Computed values

At the RPBE//r²SCAN+rVV10 level, the ligand transfer F* + SnCl4 → Cl* + SnFCl3, which hands Cl to a top Si atom (originally bonded to 3 O and 1 F) on a-SiO₂ with an areal fluorine density of 4.1×10¹⁴ cm⁻² (1.45 nm² cell) (remark: r2SCAN+rVV10 missed its lab check on barriers; one patch of a glass that a learned potential made; the surface is metastable, as it has a lower form) shows an activation energy Ea, referenced to the adsorbed state of 1.65 eV, a saddle-point energy relative to the separated reactants of 2.06 eV, a transition-state energy relative to the adsorbed products of 0.05 eV and an overall activation energy with desorption included, taken as the largest climb from any state to a later one of 2.06 eV.
According to HSE06-D3(BJ)//r²SCAN+rVV10, the etch step (*Ge)(*GeH)2Ge• + CH2F2(g) → (*Ge)(*GeH)2GeF + CH2F(g) (the dangling bond taking F from CH2F2) on Ge(110) with a monolayer of H (one on each outermost Ge atom) (1.36 nm² cell) (remark: this method missed its lab check on barriers; semilocal DFT tends to lower or remove radicals' barriers) has a forward barrier from the adsorbed state of 1.44 eV, a saddle-point energy relative to the separated-reactant asymptote of 1.26 eV, a backward activation energy Ea,b (adsorbed products as reference) of 0.98 eV and an effective barrier (largest energy rise from an earlier to a later state along the pathway, including desorption) of 1.44 eV.
At the r²SCAN+rVV10 level, the etch step (*Si)2(*SiF)SiF → the surface without it + SiF2(g) (SiF2 leaving, with its neighbour's F; biaxially strained by -2%) on (2×1)-reconstructed Si(100) surface with each dimer atom capped by a single F (1.14 nm² cell) (remark: this method missed its lab check on barriers; for the first to leave a perfect terrace; the products lie above the transition state; the saddle covers only part of the step) shows a reaction barrier of 2.07 eV and an effective barrier (largest energy rise from an earlier to a later state along the pathway, including desorption) of 4.51 eV.
According to RPBE//r²SCAN+rVV10, the reaction N-Ta(NH2)2(NMe2)2* + NH3 → N-Ta(NH2)3(NMe2)* + HNMe2 (co-reactant's ligand exchange; following N-H* + Ta(NMe2)5 → N-Ta(NMe2)4* + HNMe2 and then N-Ta(NMe2)4* + NH3 → N-Ta(NH2)(NMe2)3* + HNMe2 and then N-Ta(NH2)(NMe2)3* + NH3 → N-Ta(NH2)2(NMe2)2* + HNMe2; the grafted Ta is bonded to one NH of the surface) on β-Si₃N₄(0001) surface with 6.0 NH₂/nm² and 6.0 NH/nm² (1.50 nm² cell) (remark: r2SCAN+rVV10 missed its lab check on barriers) has a forward barrier from the adsorbed state of 1.21 eV, a saddle-point energy relative to the reactant asymptote of 1.14 eV and a reverse energy barrier from the product state before desorption of 0.21 eV.